Calculated properties

## AuPt3La2Si4 in C2, No. 5, neutral nitrogen at an interstitial site, 30-atom simulation cell, with respect to the elemental phases
AM05 results
remark: doubtful: it includes the strain energy of another functional's geometry
energy of formation: 0.0 eV

## β-platinum(II) iodide (110), thickness t = 10.3 Å
DFT-PBE results
ionization energy: 5.3 eV

## SnSi2Ge3C6 in Cm
DFT (r2SCAN) results
mean bond length at the Si site for 4-fold coordination: 1.920 Å
mean bond length at the Ge site for 4-fold coordination: 1.992 Å

## TaNbTiSi6 in P2, In substituting for Si (next to 1 Nb, 5 Si, 1 Ta and 3 Ti), 1 in 24
DFT (r2SCAN) results
remark: doubtful: it includes the strain energy of another functional's geometry
ΔE_sub: 1.7 eV